DFT results

gaseous SnH3Cl⁺, doublet, cation of: chlorotrihydridotin by ωB97X-D3(BJ) → widest angle at tin between two Sn–H bonds 131 degrees